Formula	Symmetry	Case	Method	Volume [Å³ per atom]
ordered CdS<sub>0.25</sub>Se<sub>0.5</sub>Te<sub>0.25</sub>	Pm	+2% biaxial strain in the (001) plane	Stillinger-Weber (force field)	29.1
AuFeH<sub>6</sub>K<sub>2</sub>	P4/mmm	-	PET-OMat-S (machine-learned potential)	12.4